Crystal; Case; Functional; d_min(Cu–Cu) [angstrom]; max. Cu-Cu bond distance [angstrom]; r(Cu_surf–Hf_ads) [angstrom]
bare (111)-oriented copper surface; "surface Cu atom (bonded to 9 Cu, and to Hf of the adsorbate; 0.1 Å below the adsorbate-free surface's top heavy atom; one of 2 alike) beside intact adsorbed Hf(OMe)4, surface coverage 1.14 nm⁻²"; r2SCAN+rVV10; 2.46; 2.56; 3.12